First-principles data

1. SnGe2SiSe8 in #81: LDA median energy of the optical transitions 4.230 eV
2. Li2MgSiS4 in #1: r2SCAN median energy of the optical transitions 7.438 eV, energy relative to the I-42m order 101.4 meV/atom
3. ordered GaP0.6As0.4 in #5: r2SCAN median energy of the optical transitions 4.638 eV
4. beta-SnS, ε_[010] = -1.6%, uniaxial: TASK median energy of the optical transitions 3.637 eV
5. NaCd2InS4 in Cm, on the lattice of AgCd2InS4: r2SCAN median energy of the optical transitions 6.383 eV
6. Na2TlCl5 in I4mm: r2SCAN median energy of the optical transitions 8.907 eV
7. SrSbAsO6 in #149, [1-100]–[0001] shear strain: +1.5%: r2SCAN median energy of the optical transitions 10.65 eV, energy relative to the unstrained cell 0.444 meV/atom, shear stress 0.689 GPa
8. V2S5 in #59: rev-vdW-DF2 median energy of the optical transitions 2.084 eV
9. AlYO2S in #99, -2.4% (001) biaxial strain: LAK median energy of the optical transitions 8.896 eV
10. BaCaAl4O8 in Pm, -1.5% biaxial strain in the (100) plane: PBEsol median energy of the optical transitions 11.20 eV, energy relative to the unstrained cell 4.816 meV/atom, mean in-plane stress, positive in tension -4.423 GPa
11. Al4CO4 in Cmc21, +2.25% shear strain between [010] and [100]: r2SCAN median energy of the optical transitions 9.774 eV, energy relative to the unstrained cell 1.262 meV/atom, shear stress 1.499 GPa
12. Al2Ga2ZnMgO8 in #44, -1.5% (001) biaxial strain: r2SCAN median energy of the optical transitions 12.08 eV, energy relative to the unstrained cell 3.883 meV/atom, mean in-plane stress, positive in tension -4.101 GPa
13. CaSbO3 in #148: Hartree-Fock median energy of the optical transitions 15.27 eV
14. Ga2InY2N5 in #107: r2SCAN median energy of the optical transitions 5.482 eV
15. chalcopyrite AlCuS2 in #122, +1% (110) biaxial strain: r2SCAN median energy of the optical transitions 6.815 eV, energy relative to the unstrained cell 1.733 meV/atom, mean in-plane stress, positive in tension 1.602 GPa
16. Bi6O8Se in #148, lattice parameters set to Bi6O8S values: r2SCAN median energy of the optical transitions 5.227 eV